Calculated properties

Within r2SCAN, TiMoC2 (space group R-3m) (-1.2% uniaxial strain along [0001]) is found to have a calculated band gap of 0.00 eV.

Within HSE06@PBE, SrAl2HfO6 (space group R32, No. 155) is found to have a calculated band gap of 5.61 eV.